Simulation summary

compound  case  method  remark  mean formation energy per adsorbate at 6.6 per nm², against N$_{2}$(g) [eV]  mean formation energy per adsorbate at 8.3 per nm², against N$_{2}$(g) [eV]
N overlayer of adatoms on Al-terminated Ni$_{2}$Al$_{3}$(10$\bar{1}$1)  periodic surface cell of 1.21 square nanometres  optB88-vdW//rev-vdW-DF2  not checked against measurements; lies above a mixture of thinner and denser layers in rev-vdW-DF2  -1.72  -1.60